DFT results

When Mo(EtCp)2 adsorbed on Mo(110) is calculated with rev-vdW-DF2, the nearest-neighbor distance from adsorbate Mo to surface Mo is 2.58 angstrom, the nearest-neighbour C_ads–Mo_surf distance is 2.18 angstrom, the nearest-neighbour H_ads–Mo_surf distance is 2.06 angstrom, the maximum C-C bond length within the adsorbate is 1.53 angstrom, the longest Mo-C bond length in the adsorbate is 2.43 angstrom and the C–H bond distance in the adsorbate is 1.15 angstrom.
When Mo((CH3)3CNH)(NH2) adsorbed on Mo/N-terminated β-Mo2N(001) is calculated with rev-vdW-DF2 (remark: the program warned about an electronic state), the nearest-neighbor distance from adsorbate Mo to surface Mo is 2.28 angstrom, the nearest-neighbour N_ads–Mo_surf distance is 2.18 angstrom, the maximum C-C bond length within the adsorbate is 1.54 angstrom, the longest Mo-N bond length in the adsorbate is 2.11 angstrom and the C–N bond distance in the adsorbate is 1.49 angstrom.